Simulation summary

When In solute at the Σ17 (530)[001] symmetrical tilt GB in bcc Mo (Mo substitutional site, 1.9 Å off the boundary plane, 1 solute/0.87 nm²) is calculated with r2SCAN meta-GGA (remark: this method missed its lab check), the E_seg relative to a substitutional site in bulk Mo (negative if bound) is -0.75 eV.